First-principles data

With DFT-LDA, we obtain for Ge-doped wurtzite GaN with Ge on 12.5% of cation sites and charge-compensating vacancies on 4.17% of cation sites (fully relaxed, single Ga40Ge6N48 SQS) (remark: the same calculation in r2SCAN+rVV10 missed its lab check) an electronic dielectric constant in the basal plane of 5.69 and a high-frequency relative permittivity ε_∞ along c of 5.86.
Calculations on MoCl5 adsorbed on a full inhibitor layer of 1,3-diisopropylimidazol-2-ylidene (bound by IiPr → C9H15N2* + ½ H2; 1.3 per nm²) on bare W(110) (1.48 nm² cell, gas at 10 Pa) with transition-state theory on optB88-vdW//r2SCAN+rVV10 (remark: not checked against measurements; the inhibitors move aside, over an unknown barrier; with estimated vibrations) yield a base-10 logarithm of the equilibrium fractional coverage of the intact adsorbate at 400 °C, without reactions of 0.0.
With CCSD(T)//ωB97X-D3(BJ), we obtain for the gas-phase dissociative electron attachment e⁻ + CF3CN → CF2CN + F⁻ (parent molecule: trifluoroacetonitrile) (remark: not checked against measurements) a thermochemical threshold at 0 K of 1.73 eV.
Calculations on the solution-phase reaction H2O + GeHF2(SiH3) → GeHF2(OH) + SiH4 (solvent: water) (1 mol dm⁻³ in pure water, undissociated forms, no explicit solvent) with ωB97M-V/SMD//B3LYP-D4 (remark: checked against only a few measurements) yield a free-energy change ΔG from reactants to products at 25 °C of -33.4 kJ/mol and an E_el(products) − E_el(reactants) of -16.5 kJ/mol.